{"compound": "oxygen vacancy near the interface between amorphous Al2O3 and ZnO(11-20)", "system": "distance into ZnO from interface 1: 0.5 Å, first coordination shell of 1 Al and 3 Zn", "method": "HSE", "remark": "one site in one model; shallow levels aren't counted", "q(EF = E_VBM), ZnO [e]": 2, "most stable defect charge when the Fermi energy is at the bottom of the ZnO conduction band [e]": 0.00}